formula & case & method & remark & core-level Si 2p3/2 binding energy (from the vacuum level of the adsorbate-free surface, calibrated to one measured line) [eV] & core-level Si 2p3/2 binding-energy shift (relative to the substrate's own line) [eV] \\
\hline
Si(100)-(2×1):F with F–Si–Si–F dimers & surface Si atom (bonded to F and 3 Si, and to N of the adsorbate; 1.1 Å below the adsorbate-free surface's top heavy atom) beside intact adsorbed Sn(NMe2)4, at a coverage of 0.85/nm² & HSE06 ΔSCF on r2SCAN+rVV10 geometries & its lab check passed, but had no case like this; at best metastable, as a reacted form is lower & 107.11 & 1.39 \\